Computed values

H/Ge(110) surface, H-covered everywhere but the reaction site, reaction GeCl2(g) → GeCl2* (addition to dangling bonds; the Ge atom bridges the two sites) at two bonded surface atoms (bare Ge and bare Ge), lateral cell area of 1.36 nm²; transition-state theory on HSE06-D3(BJ)//r2SCAN+rVV10 with a ωB97M-V cluster correction (remark: r2SCAN+rVV10 missed its lab check on barriers; a barrierless path may exist; a lower path may exist); log10 of the reaction rate per free site in s⁻¹ from the gas at 1 Torr and 500 °C 4.2; log₁₀ of the first-order rate constant for reaction from the adsorbed state, in s⁻¹, at 300 °C 10.2; log₁₀ of the first-order rate constant for reaction from the adsorbed state, in s⁻¹, at 400 °C 10.5; log₁₀ of the first-order rate constant for reaction from the adsorbed state, in s⁻¹, at 500 °C 10.7
α-cristobalite SiO₂(101) surface with a single-silanol density of 4.9 nm⁻², reaction O-SnMe(NMe2)2* + O3 → O-Sn(NMe2)2(OOOMe)* (oxidant's insertion; following O-H* + SnMe(NMe2)3 → O-SnMe(NMe2)2* + HNMe2; the grafted Sn is bonded to one O of the surface), lateral cell area of 1.63 nm²; transition-state theory on RPBE//r2SCAN+rVV10 (remark: not checked against measurements; a spin crossing wasn't calculated; a structure isn't fully relaxed; its electronic state is in doubt; one determinant describes ozone poorly); log10 of the reaction rate per free site in s⁻¹ from the gas at 1 Torr and 100 °C -9.4; log10 of the reaction rate per free site in s⁻¹ from the gas at 1 Torr and 200 °C -7.1; log10 of the reaction rate per free site in s⁻¹ from the gas at 1 Torr and 300 °C -5.6; log10 of the reaction rate per free site in s⁻¹ from the gas at 1 Torr and 400 °C -4.4